Simulation summary

With r²SCAN+rVV10, we obtain for La₆TcBr₁₀ in P1̄, #2 a minimum lanthanum–technetium bond distance d_min of 2.79 Å and a minimum lanthanum–bromine bond distance d_min of 2.96 Å.
Calculations on Sc₈CO₄N₃ in R3̄m, #166 with r2SCAN meta-GGA yield a minimum scandium–carbon bond distance d_min of 2.21 Å, a minimum scandium–nitrogen bond distance d_min of 2.21 Å and a minimum scandium–oxygen bond distance d_min of 2.28 Å.
With r²SCAN+rVV10, we obtain for Na₂LiI₂Br in Cmc2₁, #36 a minimum lithium–bromine bond distance d_min of 2.54 Å, a minimum sodium–bromine bond distance d_min of 2.87 Å and a minimum lithium–iodine bond distance d_min of 2.91 Å.
With r2SCAN meta-GGA, we obtain for La₃Mg₃Ir in Fd3̄m, #227 a minimum lanthanum–iridium bond distance d_min of 2.87 Å and a nearest-neighbour Mg–Mg distance of 3.18 Å.
Calculations on La₆As₄P in Cmcm, #63 with r²SCAN+rVV10 yield a minimum lanthanum–arsenic bond distance d_min of 2.95 Å and a minimum lanthanum–phosphorus bond distance d_min of 3.00 Å.
Calculations on FrAmO₂(NO₃)₃ in R3̄c, #167 with r2SCAN meta-GGA yield a minimum nitrogen–oxygen bond distance d_min of 1.22 Å, a minimum americium–oxygen bond distance d_min of 1.72 Å and a minimum francium–oxygen bond distance d_min of 3.26 Å.
Calculations on Pd₂SnGe in Pmn2₁, #31 with r2SCAN meta-GGA yield a minimum palladium–germanium bond distance d_min of 2.51 Å and a minimum palladium–tin bond distance d_min of 2.67 Å.
With r2SCAN meta-GGA, we obtain for SrRhSn₃ in I4mm, #107 a minimum rhodium–tin bond distance d_min of 2.55 Å and a minimum strontium–tin bond distance d_min of 3.50 Å.
Calculations on AgIrS₂ in P2/c, #13 with r2SCAN meta-GGA yield a minimum iridium–sulfur bond distance d_min of 2.36 Å and a minimum silver–sulfur bond distance d_min of 2.41 Å.
Calculations on Cu₂InVS₄ in Ama2, #40 with r2SCAN meta-GGA yield a minimum vanadium–sulfur bond distance d_min of 2.15 Å, a minimum copper–sulfur bond distance d_min of 2.28 Å and a minimum indium–sulfur bond distance d_min of 2.94 Å.
With r2SCAN meta-GGA, we obtain for Cs₄KF₅ in I4/m, #87 a minimum potassium–fluorine bond distance d_min of 2.71 Å and a minimum cesium–fluorine bond distance d_min of 2.92 Å.
Calculations on La3MgIr in P-1 with r2SCAN meta-GGA yield a minimum lanthanum–iridium bond distance d_min of 2.77 Å and a nearest-neighbour Mg–Mg distance of 3.03 Å.